Calculations on the La$_{2}$IrPd (110) surface (P4/mmm) (film thickness 10.1 Å) with HSE yield a DOS within ~0.2 eV of E$_{F}$ of 0.516 states/eV per atom. Calculations on the ScRuNiZn (110) surface (F-43m) (film thickness 6.4 Å) with HSE yield a DOS within ~0.2 eV of E$_{F}$ of 0.551 states/eV per atom. With r2SCAN+SOC, we obtain for the LaSnSe (100) surface (P4/nmm) (film thickness 12.5 Å) a DOS within ~0.2 eV of E$_{F}$ of 0.533 states/eV per atom. Calculations on a (110) film of Fr3Bi (about 10 Å thick) with TM (remark: doubtful) yield a DOS within ~0.2 eV of E$_{F}$ of 0.667 states/eV per atom. Calculations on the ScZnIn (11-20) surface (P6$_{3}$mc) (film thickness 6.7 Å) with r²SCAN yield a DOS within ~0.2 eV of E$_{F}$ of 0.794 states/eV per atom. With LDA, we obtain for Ba$_{3}$Ag$_{4}$Sn$_{2}$ (C2/m) a DOS within ~0.2 eV of E$_{F}$ of 0.697 states/eV per atom. Calculations on the BaCuZn$_{2}$ (11-20) surface (R-3m) (film thickness 8.5 Å) with GGA-PBEsol yield a DOS within ~0.2 eV of E$_{F}$ of 0.735 states/eV per atom. With WC, we obtain for the (010) surface of PdIn2 (Fddd) (7.4 Å film) a DOS within ~0.2 eV of E$_{F}$ of 0.439 states/eV per atom. With SOGGA, we obtain for the La$_{2}$PdNiCu (010) surface (P2$_{1}$/m) (film thickness 8.3 Å) a DOS within ~0.2 eV of E$_{F}$ of 0.764 states/eV per atom. With GGA-PBEsol, we obtain for the Ti$_{2}$Mo$_{2}$Ru (110) surface (I4/mmm) (film thickness 4.4 Å) a DOS within ~0.2 eV of E$_{F}$ of 1.155 states/eV per atom. Calculations on Sr$_{2}$LaTe$_{3}$ (P-3m1) with GGA-PBEsol yield a DOS within ~0.2 eV of E$_{F}$ of 0.348 states/eV per atom, a Hill-averaged shear modulus G$_{H}$ of 24.01 GPa, a Young's modulus (Voigt–Reuss–Hill average) of 60.75 GPa, a single-crystal elastic constant C11 of 73.75 GPa, a single-crystal elastic constant C12 of 21.82 GPa and a single-crystal elastic constant C13 of 33.35 GPa. With r2SCAN+SOC, we obtain for the ScHfZn$_{2}$ (110) surface (P4/mmm) (film thickness 4.6 Å) a DOS within ~0.2 eV of E$_{F}$ of 1.230 states/eV per atom. With r²SCAN, we obtain for the (10-10) surface of SrCa2MgAu4 (R-3m) (5.7 Å film) (remark: doubtful) a DOS within ~0.2 eV of E$_{F}$ of 0.599 states/eV per atom. With r²SCAN, we obtain for the SrPtAl$_{2}$ (11-20) surface (R-3m) (film thickness 10.8 Å) (remark: doubtful) a DOS within ~0.2 eV of E$_{F}$ of 0.625 states/eV per atom. Calculations on a (110)-oriented film of LaCu$_{2}$ (~13 Å thick, outermost Cu replaced by Au) with GGA-PBEsol yield a DOS within ~0.2 eV of E$_{F}$ of 0.686 states/eV per atom. With GGA-PBEsol, we obtain for the Mn$_{3}$Co (0001) surface (P6$_{3}$/mmc) (film thickness 3.9 Å) a DOS within ~0.2 eV of E$_{F}$ of 1.425 states/eV per atom.